Formula; System; Method; Remark; AR_↑ [fΩ m²]; Spin-down channel area-specific resistance [fΩ m²]
Mn-doped Σ9 (114)[1-10] symmetric tilt grain boundary in fcc Ir; solute in place of Ir, solute density per area 3.19 nm⁻²; r²SCAN + Landauer transport; "this method missed its lab check on pure metals' clean boundaries; a lower structure may exist; what a magnetic solute adds depends strongly on the functional; may not be converged"; 1.30; 1.33